DFT results

Within r²SCAN, a (101) slab of Ti4Pd in I4/mmm (9.1 Å thick) is found to have a density of states within about 0.2 eV of the Fermi energy of 1.273 states/eV per atom.